Computed values

Formula  Space group  System  Functional  Remark  Maximum zone-center phonon frequency (no LO-TO splitting) [cm⁻¹]
trigonal GaAlNP  P3m1  -2.25% strain along [112̄0], no Poisson relaxation  PBEsol  without LO-TO splitting  713
Mg3SnS4  P4/mmm  +5.4% shear strain between [100] and [001]  HSE06  without LO-TO splitting  319
monoclinic Y₂TeSeF₂  C2/m  -0.5% (010) biaxial strain  PBEsol  without LO-TO splitting  434
orthorhombic Ag₄Hg  Immm  -  HSE06  without LO-TO splitting  138